Calculated properties

| crystal | system | theory | remark | total electron impact ionisation cross-section at 15 eV [Å²] | total electron impact ionisation cross-section at 20 eV [Å²] | total electron impact ionisation cross-section at 30 eV [Å²] | total electron impact ionisation cross-section at 50 eV [Å²] | total electron impact ionisation cross-section at 70 eV [Å²] | total electron impact ionisation cross-section at 100 eV [Å²] |
|---|---|---|---|---|---|---|---|---|---|
| gaseous N2F4 | name: tetrafluorohydrazine | binary-encounter-Bethe (BEB) theory on G0W0 levels//ωB97X-D3(BJ) | not checked against measurements | 0.122 | 0.891 | 3.15 | 5.90 | 7.16 | 7.79 |
| gaseous CoF2Cl | name: chlorodifluorocobalt | binary-encounter-Bethe (BEB) theory on G0W0 levels//ωB97X-D3(BJ) | not checked against measurements | 0.383 | 1.92 | 4.45 | 7.03 | 8.00 | 8.38 |